Simulation summary

When the Si-terminated CoSi2(111) slab with Pd substituted at one Si site 4.5 Å below the surface is calculated with BEEF-vdW on rescaled rev-vdW-DF2 geometries (remark: the same calculation in rev-vdW-DF2 missed its lab check on pure metals; the thin clean slab is slightly more stable with its upper planes slid), the substitution energy E_sub (Pd on the Si site, elemental solid reference states) is 0.87 eV and the energy of segregation from the corresponding site 6.1 Å deep to this site (negative if favorable) is -0.01 eV.